Computed values

| Compound | System | Method | Remark | Isotropic ²⁷Al hyperfine coupling a [MHz] | Axial ²⁷Al hyperfine coupling b (A∥ = a + 2b) [MHz] |
|---|---|---|---|---|---|
| corundum (aluminum(III) oxide) | carbon atom occupying an oxygen lattice site (C_O), charge +3, spin 1/2, about C1 symmetry, nucleus: Al with 5 O at 1.85 to 1.97 Å and 1 C at 2.18 Å, 2.18 Å from the atom with the most spin | r²SCAN on HSE06 geometries | the isotropic part lacks core polarization | 9.54 | 5.53 |